gas-phase ligand exchange between MoI4 and BCl3 to form MoClI3 and BCl2I was studied in ωB97X-D3(BJ), where its Mo–I interatomic distance for the bond that reacts in the first reactant equals 2.53 Å, its MBO of the reacting Mo–I bond in reactant 1 equals 1.28, its Hirshfeld stockholder charge of the first reactant's molybdenum atom equals 0.34 e, its length of the boron–chlorine bond that reacts in the second reactant equals 1.74 Å, its MBO(B–Cl) for the reacting bond in the second reactant equals 1.33 and its net atomic charge of B in the second reactant from Hirshfeld analysis equals 0.16 e.